DFT results

[r2SCAN] anatase TiO2 in I41/amd, F on O's site next to N on O's site, charge 0, Cs symmetry: mean distance from N to 3 Ti neighbours (for the defect's N) = 1.903 Å, mean distance from F to 2 Ti neighbours (for the defect's F) = 2.058 Å, net spin moment = 0 μB